First-principles data

When a cadmium-on-magnesium antisite in Mg2Cd3Se5 (I-4m2) (growth conditions giving the lowest defect formation energy) is calculated with r2SCAN+rVV10 with HSE06 band edges, the formation energy with Fermi level at valence band top (charge +2) is 0.76 eV and the formation energy with Fermi level at valence band top (charge 0) is -0.01 eV.
We ran r2SCAN with HSE06 band edges on S vacancy in CuMg2GaS4 (I-42m) (in the growth that favours it most) and found that its formation energy with Fermi level at valence band top (charge +2) is 0.57 eV, its formation energy with Fermi level at valence band top (charge +1) is 1.60 eV, its formation energy with Fermi level at valence band top (charge 0) is 2.29 eV, its formation energy with Fermi level at valence band top (charge -1) is 5.21 eV, its formation energy with Fermi level at valence band top (charge -2) is 8.17 eV and its formation energy with Fermi level at valence band top (charge -3) is 12.08 eV.